Simulation summary

With CCSD(T)//ωB97X-D3(BJ), we obtain for the gas-phase ion-pair formation e⁻ + HiPr-fmd → iPr-fmd⁺ (rearranged) + H⁻ + e⁻ (parent molecule: N,N'-diisopropylformamidine) (remark: not checked against measurements) a thermochemical threshold energy at 0 K of 9.00 eV.
Calculations on the reaction W((CH3)3CN)2(N(CH3)2)2(g) + CH3CH(CH3)OH(g) → W(s) + 2 CH3C(CH3)NH(g) + CH3C(CH3)O(g) + 2 CH3NCH2(g) + 2 CH4(g) with r²SCAN+rVV10//rev-vdW-DF2 (remark: this method missed its lab check, putting depositions too far uphill) yield an electronic reaction energy of 3.28 eV, a reaction free energy with each gas at 1 bar (200 °C) of -1.05 eV, a reaction free energy with each gas at 1 bar (300 °C) of -1.86 eV and a reaction free energy with each gas at 1 bar (400 °C) of -2.65 eV.
With PBEsol on HSE06 geometries, we obtain for a substitutional Ga atom complexed with a substitutional Te atom in Si-I (charge 0, spin 1/2, about C3v symmetry, nucleus: Te with 3 Si at 2.61 to 2.62 Å and 1 Ga at 2.72 Å, part of the defect, 2.61 Å from the atom with the most spin) (remark: the cell is far too small for this state; sensitive to the k-mesh; the isotropic part lacks core polarization; in a test radical the isotropic part was over 25% off the all-electron value) an isotropic ¹²⁵Te hyperfine coupling a of -1828 MHz and an axial ¹²⁵Te hyperfine coupling b (A∥ = a + 2b) of -16.0 MHz.
Calculations on an ordered alloy with silicon at a site fraction x = 1/16 on the molybdenum sublattice of Mo (Im3̄m) (neutral Mo₁₅Si supercell, space group Pm-3m, uniaxial tension along [100], transverse stresses relaxed) with r²SCAN yield a transverse strain (perpendicular to the load and to [010], at 1% tensile strain) of -0.3 %, a transverse strain (perpendicular to the load and to [010], at 2.5% tensile strain) of -0.7 %, a transverse strain (perpendicular to the load and to [010], at 5% tensile strain) of -1.3 %, a transverse strain (perpendicular to the load and to [010], at 7.5% tensile strain) of -2.0 %, a transverse strain (perpendicular to the load and to [010], at 10% tensile strain) of -2.8 % and a transverse strain (perpendicular to the load and to [010], at 12.5% tensile strain) of -3.6 %.
Calculations on the band of the torsion of OH bonded to Si (one mode per cell) at the reacting site after the step O-HfCl(OH)2* + H2O → O-Hf(OH)3* + HCl (earlier: HfCl4 binds at O-H and loses Cl as HCl, then H2O replaces the grafted group's Cl with OH, releasing HCl (twice)) on α-cristobalite SiO₂(101) surface with 4.9 single silanol groups per nm² (cell area 1.6 nm²) with rev-vdW-DF2 (remark: such values missed their lab check in r2SCAN+rVV10; the product may have lower forms) yield a harmonic wavenumber of 798 cm-1.
Calculations on polar orthorhombic (Pca21) ZrO2 with V on 3.12% of the cation sites and N on 1.56% of the anion sites (stress-free, one quasi-random Zr31VO63N cell, uniform polarization reversal through the tetragonal structure) with r²SCAN (remark: the same calculation in r2SCAN+rVV10 missed its lab check; real films switch at far lower fields) yield an intrinsic coercive field from the path's steepest slope (forward) of 8.7 MV/cm and an intrinsic coercive field from the path's steepest slope (backward) of 10.4 MV/cm.
Calculations on the reaction CH2CHNH2* → CHCHNH2* + H* on Al-terminated Ni2Al3(10-11) with rev-vdW-DF2 (remark: this method missed its lab check; a much lower path may exist) yield an activation barrier from the adsorbed reactant of 1.56 eV and an energy of the transition state relative to the gas-phase reactant of -0.73 eV.
Calculations on the product complex of the gas-phase ligand exchange Zr(N(CH3)2)4 + AlCl3 → Zr(N(CH3)2)3Cl + Al(N(CH3)2)Cl2 (spin multiplicity 1) with ωB97M-V//ωB97X-D3(BJ) (remark: not checked against measurements) yield an enthalpy at 298 K relative to the separated reactants of -277.2 kJ/mol.